DFT results

1. Li₂CaTa₂O₇ (lithium calcium tantalum oxide) in Cmcm, no. 63: r2SCAN shifted to the HSE06 gap refractive index at 589 nm for light polarized along a 2.06, refractive index for 589 nm light polarised parallel to the b-axis 2.03, n (E ∥ c, λ = 589 nm) 2.03